Computed values

Compound	Case	Theory	Remark	Result
amorphous 1:4:1 indium-gallium-zinc oxide	Ga atom (with a share of the trapped electrons; neighbours O at 1.89, 1.90 and 1.93 Å; nearest metal In at 2.76 Å; 2.39 Å from the defect) at interstitial H (charge -1; as a hydroxyl; nearest metals Ga at 2.4 Å, Zn at 2.4 Å, Ga at 2.5 Å, Ga at 2.5 Å and In at 2.8 Å)	r2SCAN	not checked against measurements; a learned potential made the glass; metals trap two of the electrons, and in HSE06 such forms are almost never as stable as charge +1; without the cell's charged background, about 0.2 eV higher per unit of positive charge; with the core hole its sign may differ	initial-state Ga 1s binding-energy shift (relative to its element's mean in the defect-free film) 0.17 eV; initial-state Ga 1s binding-energy shift (relative to the same atom without the defect) 0.31 eV
amorphous InGaO_x (In/Ga = 1/5)	Ga atom (with a share of the trapped electrons; neighbours O at 1.90, 1.91 and 1.92 Å; H at 2.17 Å; nearest metal Ga at 2.38 Å; 1.44 Å from the defect) at an O vacancy holding one H (charge -1; as H on metal; the missing O was bonded to 1 In and 2 Ga; nearest metals Ga at 1.4 Å, Ga at 1.6 Å, In at 2.4 Å, Ga at 2.8 Å and Ga at 3.4 Å)	r2SCAN	not checked against measurements; a learned potential made the glass; metals trap two of the electrons, and in HSE06 such forms are almost never as stable as charge +1; without the cell's charged background, about 0.2 eV higher per unit of positive charge; with the core hole its sign may differ	initial-state Ga 1s binding-energy shift (relative to its element's mean in the defect-free film) -0.08 eV; initial-state Ga 1s binding-energy shift (relative to the same atom without the defect) -0.01 eV
amorphous 3:2:1 indium-gallium-zinc oxide	Ga atom (bonded to 5 O; 3.68 Å from the defect) at an O vacancy (charge 0; the missing O was bonded to 2 In and 1 Ga; nearest metals In at 1.5 Å, In at 1.8 Å, Ga at 2.2 Å, In at 3.6 Å and Ga at 3.7 Å)	r2SCAN	not checked against measurements; a learned potential made the glass; the structure isn't a minimum in HSE06; with the core hole its sign may differ	initial-state Ga 1s binding-energy shift (relative to its element's mean in the defect-free film) -0.08 eV; initial-state Ga 1s binding-energy shift (relative to the same atom without the defect) 0.16 eV
amorphous InGaO_x (In/Ga = 1/1)	Ga atom (bonded to 4 O; 3.00 Å from the defect) at interstitial H (charge -1; as a hydroxyl; nearest metals Ga at 2.4 Å, In at 2.5 Å, In at 2.6 Å, Ga at 2.6 Å and Ga at 2.8 Å)	r2SCAN	not checked against measurements; a learned potential made the glass; it may ionize in a larger cell; metals trap two of the electrons, and in HSE06 such forms are almost never as stable as charge +1; includes a lasting rearrangement of the glass; without the cell's charged background, about 0.2 eV higher per unit of positive charge; with the core hole its sign may differ	initial-state Ga 1s binding-energy shift (relative to its element's mean in the defect-free film) -0.14 eV; initial-state Ga 1s binding-energy shift (relative to the same atom without the defect) 0.25 eV
amorphous 1:2:1 indium-gallium-zinc oxide	Ga atom (with a share of the trapped electrons; neighbours O at 1.84, 1.85 and 2.04 Å; nearest metal In at 2.71 Å; 2.52 Å from the defect) at interstitial H (charge -1; as a hydroxyl; nearest metals Ga at 2.4 Å, Ga at 2.5 Å, In at 3.1 Å, Ga at 3.3 Å and Ga at 3.3 Å)	r2SCAN	not checked against measurements; a learned potential made the glass; metals trap two of the electrons, and in HSE06 such forms are almost never as stable as charge +1; includes a lasting rearrangement of the glass; without the cell's charged background, about 0.2 eV higher per unit of positive charge; with the core hole its sign may differ	initial-state Ga 1s binding-energy shift (relative to its element's mean in the defect-free film) -0.03 eV; initial-state Ga 1s binding-energy shift (relative to the same atom without the defect) -0.13 eV
amorphous 5:1:3 indium-gallium-zinc oxide	Ga atom (neighbours O at 1.88, 1.93, 1.97, 2.00, 2.02 and 2.22 Å; nearest metal Ga at 2.96 Å), defect-free, quenched sample 6	r2SCAN	not checked against measurements; a learned potential made the glass	initial-state Ga 1s binding-energy shift (relative to its element's mean in the defect-free film) -0.20 eV
amorphous 10:1:1 indium-gallium-zinc oxide	Ga atom (with a share of the trapped electrons; neighbours O at 1.84, 1.88 and 1.94 Å; nearest metal In at 2.90 Å; 1.72 Å from the defect) at an O vacancy (charge 0; the missing O was bonded to 3 In and 1 Ga; nearest metals Ga at 1.7 Å, In at 1.9 Å, In at 2.4 Å, In at 2.9 Å and In at 3.5 Å)	r2SCAN	not checked against measurements; a learned potential made the glass; with the core hole its sign may differ	initial-state Ga 1s binding-energy shift (relative to its element's mean in the defect-free film) 0.24 eV; initial-state Ga 1s binding-energy shift (relative to the same atom without the defect) 0.19 eV
amorphous 1:1:4 indium-gallium-zinc oxide	Ga atom (bonded to 4 O; 1.84 Å from the defect) at an O vacancy (charge +2; the missing O was bonded to 1 Ga and 3 Zn; nearest metals Ga at 1.8 Å, Zn at 2.0 Å, Zn at 2.3 Å, Zn at 2.5 Å and Ga at 2.9 Å)	r2SCAN	not checked against measurements; a learned potential made the glass; without the cell's charged background, about 0.2 eV higher per unit of positive charge; with the core hole its sign may differ	initial-state Ga 1s binding-energy shift (relative to its element's mean in the defect-free film) 0.53 eV; initial-state Ga 1s binding-energy shift (relative to the same atom without the defect) 0.81 eV